Rh2MoTi3 in #164
functional: GAM
DOS within ~0.4 eV of EF: 0.554 states/eV per atom